Computed values

| Compound | Space group | Functional | Formation energy per atom [eV atom⁻¹] | experimental value |
|---|---|---|---|---|
| LaSeBr | R-3m | r2SCAN+rVV10 | -2.3 | - |
| ThZrCl<sub>8</sub> | No. 82 | r2SCAN+rVV10 | -2.3 | - |
| KLa<sub>2</sub>NbO<sub>6</sub> | No. 162 | r2SCAN | -3.1 | - |
| Cs<sub>2</sub>CoO<sub>3</sub> | No. 12 | r2SCAN+U | -1.3 | - |
| P<sub>4</sub>S<sub>10</sub> | No. 146 | r2SCAN+D4 | -0.2 | P4S10 (P-1): formation enthalpy -364 kJ/mol (298 K) |
| ordered In<sub>0.75</sub>Al<sub>0.25</sub>N | No. 121 | r2SCAN | -0.4 | - |
| Cd2(CN2)F2 | C2/m | r2SCAN | -1.0 | - |
| ThSb<sub>2</sub> | No. 129 | r2SCAN | -0.9 | - |
| Zn3H2Cl4 | C2 | r2SCAN | -0.9 | - |
| TaPtSi | No. 11 | PBE | -0.7 | - |
| Cs<sub>2</sub>MgF<sub>4</sub> | No. 139 | r2SCAN+rVV10 | -3.4 | - |
| NaFeO<sub>2</sub> | No. 227 | r2SCAN | -1.4 | Na2Fe2O4 (phase not stated): formation enthalpy -1330.5 kJ/mol (298 K) |
| Na2PdH4 | P4/mmm | HSE06 | -0.3 | - |
| LiCu<sub>3</sub>Se<sub>3</sub> | No. 139 | r2SCAN+rVV10 | -0.4 | - |
| Co<sub>3</sub>InSnGe | No. 65 | r2SCAN | 0.1 | - |
| Li4Ni3O6 | C2/m | r2SCAN | -1.5 | - |